r²SCAN+SOC predicts that monoclinic Ba2SiS4 [P21/m] has a ΔHf of -1.92 eV atom⁻¹.